## B2InMg2 [No. 194]
r2SCAN, from the optical spectrum results
plasma energy of the free electrons: 5.96 eV